| Formula | Symmetry | Method | Result |
|---|---|---|---|
| Y4RuPt3 intermetallic | P4/mmm | DFT-r2SCAN | minimum Y–Ru interatomic distance 2.95 Å; minimum Y–Pt interatomic distance 3.00 Å |
| Sr2Au5Ge | I4mm | DFT-r2SCAN | minimum Au–Ge interatomic distance 2.45 Å; minimum Sr–Au interatomic distance 3.30 Å |